Calculated properties

Crystal & Theory & Result \\
\hline
a Σ3(111) grain boundary in Mo with C in hole 1 & r2SCAN (our DFT code, on a learned potential's structure) & specific resistance 1.145 fΩ m² \\
Sb for Si in the film (site 13, with 5 Ti and 4 Si as neighbours) at a contact of amorphous Ti0.33Si0.67 on Si, sample 4 & r2SCAN meta-GGA & volume added by the dopant 9.04 Å³; energy left once the dopant is taken out 0.0011 eV; volume change left once the dopant is taken out, in size 0.11 Å³ \\
O on Co(0001) exposed to 100 L O2 at 250 K & kinetic Monte Carlo on r2SCAN (VASP) & oxygen coverage 0.34 ML \\
a (10-14) grain boundary in Ru, second form, with C in hole 1 & r2SCAN meta-GGA & segregation energy per defect -1.83 eV; excess volume 0.361 Å \\
O/Pt(111) at +2% strain after exposure to 1000 L of O2 at 250 K & the mean of r2SCAN and BEEF-vdW & adsorption energy of the last O atoms -1.24 eV; mean O adsorption energy -1.24 eV \\
As for Si in plane 3 (site 2, with 2 Ge and 2 Si as neighbours) at a contact of amorphous Ti0.50(Si,Ge)0.50 on Si0.5Ge0.5, sample 12 & r2SCAN (our DFT code, on VASP's structure, k points: 4, spin orbit: False) & segregation energy from the bulk -0.67 eV; shift of the electron barrier -0.850 eV \\
Mo Σ17(410) grain boundary & r2SCAN meta-GGA & boundary energy 2.162 J/m²; excess volume 0.252 Å; specific resistance 0.794 fΩ m² \\
Σ19(116) tungsten grain boundary containing an interstitial boron impurity at site 2 & r2SCAN (VASP, on a learned potential's structure, cutoff ev: 450, mesh ang: 32, semicore: True) & segregation energy per defect -3.91 eV; boundary energy 0.74 J/m² \\
silicon contacted by amorphous Ti0.50Si0.50 (sample 9) with Al in place of Si at site 4 of plane 4 (4 neighboring Si atoms) & r2SCAN (our DFT code, unrelaxed, k points: 4) & segregation energy from the bulk -0.95 eV; shift of the electron barrier 0.576 eV \\
O-doped Cu Σ9(114) grain boundary (small-volume substitutional site) & r2SCAN meta-GGA & excess volume 0.450 Å; specific resistance 0.512 fΩ m² \\
gallium migrating through the Si⁰-Si³⁺-O linkage (entry 2, Si-Si distance 2.30 Å, Si-O-Si bond angle 121°) in model E of the SiO2/Si(110) interface with total charge +1 & HSE06 (CP2K, on relaxed structures, arrangements: 3) & formation energy relative to the atom in crystalline Si and a host with the same charge -0.77 eV \\
O-covered Rh–Ir–Rh(111) surface under a strain of -2.5% & the mean of r2SCAN and BEEF-vdW & O adsorption energy at 1/4 ML -1.93 eV; O adsorption energy from 1/4 to 1/2 ML -1.40 eV; O adsorption energy from 1/2 to 1 ML -0.11 eV; change in work function at 1/4 ML 0.71 eV; upright O vibration at 1/4 ML 505 cm⁻¹; energy of swapping the top two layers under oxygen 0.20 eV/atom \\